Calculated properties

| Compound | Symmetry | Case | Theory | Remark | Result |
|---|---|---|---|---|---|
| WNiP2 | P63/mmc, hexagonal | p-type transport | HSE06 with spin–orbit coupling | - | Seebeck coefficient (1e+18 cm⁻³ doping, 900 K) -8 μV K⁻¹; Seebeck coefficient (1e+19 cm⁻³ doping, 900 K) -8 μV K⁻¹; Seebeck coefficient (1e+20 cm⁻³ doping, 900 K) -7 μV K⁻¹; Seebeck coefficient (1e+21 cm⁻³ doping, 900 K) -2 μV K⁻¹ |
| Sn0.09375Si0.90625/Ge interface, strained to Si (001) | - | - | HSE06 with spin–orbit coupling | the electron barrier from the first layer into the second missed its lab check | band offset VBM(Si0.90625Sn0.09375) − VBM(Ge) -0.737 eV |
| Co(CO3)(O2) | P1, triclinic | - | r2SCAN+U+rVV10 | - | V/N 11.7 Å^3/atom |
| Pbcn Mo2C(010) on Fm-3m Li3Sb(111) | - | - | r2SCAN+rVV10 | - | closest atomic contact across the interface 1.93 Å; interface dipole potential 1.42 eV |
| BaPtAuSb2 | P21/m, monoclinic | - | r2SCAN+rVV10 | - | EFG tensor eigenvalue Vzz for Pt -7.57 ×10²¹ V/m²; EFG asymmetry (Pt) 0.03 |
| RbCr(SO4)2 | P-3 | at 300 K | r2SCAN+U | - | median mean free path (MFP) of heat-conducting phonons 5.9 nm; κ-weighted median phonon relaxation time 2.3 ps |
| gallium telluride | R-3m, rhombohedral | - | HSE06 with spin–orbit coupling | - | intrinsic a-axis conductivity normalised by the relaxation time τ at 300 K 1.6e-06 ×10¹⁸ per Ω m s; intrinsic c-axis conductivity per unit relaxation time (σc/τ) at T = 300 K 3.4e-06 ×10¹⁸ per Ω m s |
| Rb2Pd2NpTe4 | C2/m, monoclinic | - | r2SCAN+rVV10 | - | EFG tensor eigenvalue Vzz for Rb -2.42 ×10²¹ V/m²; EFG asymmetry (Rb) 0.33; magnitude of the Rb quadrupole coupling constant 7.80 MHz; max. NQR freq. (Rb) 3.97 MHz; EFG tensor eigenvalue Vzz for Pd -8.03 ×10²¹ V/m²; EFG asymmetry (Pd) 0.90 |